DFT results

Task: estimate the r²SCAN on r²SCAN+rVV10 geometries result for a surface Ir atom (bonded to 9 Ir, and to C of the adsorbate; 1.2 Å below the adsorbate-free surface's top heavy atom; one of 2 alike) beside intact adsorbed C2H2 on 0.25 ML O(fcc)/Ir(111)-(2×2) (coverage 0.98 per nm²) (remark: a bond of the surface opens).
Answer: Q_Bader of Ir (ground state) 0.06 e, Bader charge of Ir with the core hole (hole charge included) -0.11 e and max–min spread in initial-state Ir 4f7/2 chemical shifts among like atoms 0.23 eV